gaseous Zn(C12H27N2Si)(Et) (C12H27N2Si has SMILES CC(C)(C)[N-][Si](C)(C)CN1CCCCC1), from the crystal with space group P-1, 2 formula units per primitive cell; rev-vdW-DF2; dipole moment 2.61 D; mean Zn-N bond length 2.083 Å; mean Zn-C bond length 1.962 Å
Ru(0001) with adsorbed H₂S and no other surface species or termination layer, intact molecule, surface coverage 0.99 nm^-2; vdW-DF2 (remark: the same calculation in r2SCAN+rVV10 missed its lab check; at best metastable, as a reacted form is lower in r2SCAN+rVV10); adsorption energy (negative if bound) -0.48 eV
fully H-covered 4H-SiC(0001) with one adatom on each top Si site, reaction Si-H* + BuSH → Si-SBu* + H2 (BuSH = butanethiol), in-plane cell area 0.98 nm²; r²SCAN+rVV10 (remark: on the hexagonally stacked one of this polytype's two terraces); length of the new S-Si bond in the product 2.15 Å
Ru dissolved interstitially in low-k organosilicate glass (SiCOH) with two CH3 groups for every three Si, mean of per-cell minimum-energy sites; r2SCAN (remark: not checked against measurements; the glass is a bond-switching model); transition level above valence band (+2/+1) 0.99 eV; transition level above valence band (+1/0) 2.43 eV; transition level above valence band (0/-1) 4.80 eV
isolated neutral Ga–Xe atom pair, lowest-energy state found, with respect to the isolated atoms; scalar-relativistic MP2 (remark: not checked against measurements); interaction energy (2.2 Å apart) 2.645 eV; interaction energy (2.4 Å apart) 1.356 eV; interaction energy (2.6 Å apart) 0.668 eV; interaction energy (2.8 Å apart) 0.300 eV; interaction energy (3 Å apart) 0.108 eV; interaction energy (3.25 Å apart) -0.003 eV
B4 zinc monoxide, complex of N substituting for O and N substituting for O, charge state +1, total spin 1/2, approximate point group C1; PBEsol on HSE06 geometries (remark: this charge is never the stable one); net spin on all the N atoms 0.65 electrons; net spin on all the O atoms 0.14 electrons; net spin on all the Zn atoms 0.21 electrons
α-cristobalite SiO2(101) with 4.9 single silanols per nm², C atom (in C9H23HfN2O; bonded to 2 H, N and C; one of 2 alike) of the adsorbed product of the step O-Hf(NEtMe)3* + iPrOH → O-Hf(NEtMe)2(OiPr)* + HNEtMe (earlier: Hf(NEtMe)4 binds at O-H and loses NEtMe as HNEtMe), coverage 0.61 per nm²; HSE06 ΔSCF on r²SCAN+rVV10 geometries (remark: not checked against measurements; the product may have lower forms); core-level C 1s binding-energy shift (relative to C bonded to 2 H, N and C in gaseous Hf(NEtMe)4) -0.25 eV
HfZrO₄ (hafnium zirconate) (Pc), La substituting for Hf, polar orthorhombic phase, Hf and Zr in alternate (001) planes, charge 0, spin 1/2, about C1 symmetry, nucleus: Hf with 7 O at 2.09 to 2.20 Å, 2.13 Å from the atom with the most spin; HSE06 (remark: a lower, rearranged state exists; the defect's images may have set the spin's place; the isotropic part lacks core polarization); principal ¹⁷⁷Hf hyperfine value (smallest in size) -15.3 MHz; principal ¹⁷⁷Hf hyperfine value (middle in size) -15.5 MHz; principal ¹⁷⁷Hf hyperfine value (largest in size) -17.0 MHz
second intermediate in the aqueous cleavage of the Si-N bond of Si(NH2)2-NH in the ring Si(NH2)2NH(SiH2NH) (a cluster model of silicon nitride) by HF2⁻, 3 further explicit waters, etchant at 1 mol/L, associative path; at this point: adduct; B3LYP-D4/C-PCM; Si-N distance (bond to the leaving group) 2.206 Å; Si-F distance (new bond) 1.688 Å; angle between the new bond and the bond to the leaving group 173 degrees
Si dangling bond back-bonded to three C atoms near the SiO₂/4H-SiC(11̄00) interface, depth 0.4 Å in 4H-SiC, interface 2; TASK (remark: one site in one model; a nearby site is lower; a lower state of another sort isn't counted; the same calculation in HSE06 failed its lab check); transition level above valence band of 4H-SiC (+1/0) 2.33 eV; transition level above valence band of 4H-SiC (0/-1) 2.73 eV
diamond cubic elemental silicon, Zr interstitial, charge +1, spin 3/2, about Td symmetry, nucleus: Zr with 10 Si at 2.52 to 2.81 Å, part of the defect and with the most spin; DD-PBE0 on HSE06 geometries (remark: not checked against measurements); quadrupole coupling eQVzz/h of ⁹¹Zr 0.00 MHz
ion-pair production in the gas phase (e + WOBr₃ → WBr₃⁺ + O⁻ + e); PBE0-D3(BJ)//ωB97X-D3(BJ) (remark: not checked against measurements; a ground state's spin is unsure); thermochemical threshold energy at 0 K 13.47 eV
isolated neutral Mo–Hf atom pair, lowest state found, a positive value means Hf is the positive end of the dipole; scalar-relativistic r²SCAN; dipole moment (0.35 Å apart) -1.04 D; dipole moment (0.4 Å apart) 0.05 D; dipole moment (0.45 Å apart) -5.20 D; dipole moment (0.5 Å apart) -1.76 D; dipole moment (0.6 Å apart) 0.50 D; dipole moment (0.7 Å apart) 0.55 D
wurtzite AlN containing 8.33 at.% lutetium relative to total cations, (0001) epitaxial film, biaxial strain of +1%, alloy modelled by one Al₄₄Lu₄N₄₈ SQS, spatially uniform P reversal passing through hexagonal BN-like layers; HSE06 on r²SCAN+rVV10 geometries (remark: not checked against measurements); switching barrier 330.7 meV per formula unit
amorphous oxide with a metal composition of In:Ga:Zn = 2:1:2, O atom (bonded to 1 In, 1 Ga and 2 Zn; 2.79 Å from the defect) at interstitial H (charge -1; as H on metal; nearest metals Zn at 1.5 Å, Zn at 1.9 Å, Zn at 2.3 Å, In at 2.7 Å and Zn at 3.3 Å); r2SCAN (remark: such values missed their lab check; a learned potential made the glass; usually not the lowest form at this charge; includes a lasting rearrangement of the glass); quadrupole coupling C_Q of ¹⁷O -2.86 MHz; field-gradient asymmetry η 0.65
Si–O bond-breaking reaction of water with Si(OH)₃-OSiH₃ (a cluster mimicking SiO₂) promoted by F⁻(aq), extra explicit waters: 3, etchant: 1 M, mechanism: associative; ωB97M-V/SMD//B3LYP-D4 (remark: this method missed its lab check); Gibbs energy barrier at 25 °C (largest rise from the reactants or any minimum reached first) 67.8 kJ/mol; log10 of the Eyring rate per bond in s⁻¹ (25 °C, 1 mol/L of etchant) 0.9; log10 of the second-order Eyring rate constant per bond in L mol⁻¹ s⁻¹ (25 °C, dilute limit) 0.9
wurtzite Zn0.67Mg0.33O with Ge on 2.08% of the cation sites and compensating vacancies on 2.08% of the cation sites, stress-free, one quasi-random Zn30Mg16GeO48 cell, single domain; r²SCAN+rVV10 (remark: not checked against measurements); elastic constant C11 196 GPa; elastic constant C12 117 GPa; elastic constant C13 100 GPa; elastic constant C33 171 GPa; elastic constant C44 41 GPa
zinc-blende GeSi (F4̄3m), O interstitial, RTA, T = 300 K, defect concentration 1×10²⁰ cm⁻³, charge state 0, ordered model; HSE06 (partly with r²SCAN force constants) + T-matrix and Boltzmann transport (remark: the same calculation in r2SCAN missed its lab check; from a small supercell, whose images affect the defect strongly; the real, disordered material conducts heat much less well; rough, as an atom is too loosely held to be harmonic); phonon frequency (below which 50% of the heat is carried) 1.7 THz; phonon mean free path (below which 50% of the heat is carried) 860 nm
hexagonal Laves phase WBe₂, DFT-r2SCAN optimised crystal structure; PBEsol; product ρλ of resistivity and mean free path (constant mean free path, along a) 19.8 ×10⁻¹⁶ Ω m²; product ρλ of resistivity and mean free path (constant mean free path, along c) 12.9 ×10⁻¹⁶ Ω m²; product ρλ of resistivity and mean free path (constant mean free path, from the conductivity's mean over directions) 16.8 ×10⁻¹⁶ Ω m²
cristobalite-like GeSe2 (I-42d), Ta on Ge's site; DD-RSH-CAM (remark: spin-orbit coupling matters here, and is left out; less sure for a partly filled d or f shell; this method missed its lab check); transition level above valence band (+1/0) 1.25 eV; transition level below conduction band (+1/0) 1.62 eV; transition level above valence band (0/-2) 2.04 eV; transition level below conduction band (0/-2) 0.83 eV
an extra O atom in amorphous Ti37Al27C36, mean over cells, without zero-point energy; r2SCAN (remark: not checked against measurements; the glass itself settled at a site, which makes this unsure; a site's energy may be too low, if the glass itself settled; a most stable site has a host atom moved to another place, and a lower one may have been missed; for H in metallic glasses such barriers are mostly above the measured ones; a learned potential made the glass); activation energy of diffusion 1.61 eV
amorphous ZrF₄ model, reaction ZrCl* + F* + SiCl4(g) → ZrCl2* + SiFCl3(g) at a top Zr atom (originally bonded to 6 F), 1.39 nm² slab cell; HSE06-D3(BJ)//r²SCAN+rVV10 (remark: not checked against measurements; a state may be metastable; one site of one small amorphous model); reaction energy of the ligand's uptake 0.00 eV
a-Si₃N₄ surface bearing 4.3 NH₂ groups and 4.3 NH groups per nm², reaction N-H* + Ru(EtCp)(NC4H4) → N-Ru(EtCp)* + pyrrole (Ru(EtCp)(NC4H4) = (ethylcyclopentadienyl)(pyrrolyl)ruthenium) at a full inhibitor layer of acetylacetone (enol) (bound by Hacac + NH2* → C5H7O2* + NH3; 3.4 per nm²), in-plane cell area 1.16 nm², pressure of the gas 10 Pa; transition-state theory on optB88-vdW//r²SCAN+rVV10 (remark: not checked against measurements; from a constrained structure, not a true saddle; its edge-sharing tetrahedra may be unusually reactive; one patch of a glass that a learned potential made; the final products' energy is unknown; the slab has a lower form; with estimated vibrations); log10 of the net rate per site in s⁻¹, ignoring competing reactions (150 °C) -60.6; log10 of the net rate per site in s⁻¹, ignoring competing reactions (250 °C) -49.4; log10 of the net rate per site in s⁻¹, ignoring competing reactions (350 °C) -41.7
clean (110) surface of molybdenum, reaction Mo(NtBu)2(NMe2)2 → Mo(NtBu)(NMe2)2* + NtBu* (Mo(NtBu)2(NMe2)2 = bis(tert-butylimido)bis(dimethylamido)molybdenum) at a full inhibitor layer of bis(dimethylamino)dimethylsilane (bound by SiMe2(NMe2)2 → SiC6H17N2* + ½ H2; 2.0 per nm²), less one molecule per cell,, in-plane cell area 1.54 nm²; r²SCAN+rVV10 (remark: an unconfirmed saddle; the inhibitors move aside, over an unknown barrier); reacting Mo-N distance at the transition state (shorter of two) 2.23 Å; reacting Mo-N distance at the transition state (longer of two) 2.61 Å; reacting Mo-Mo distance at the transition state 2.66 Å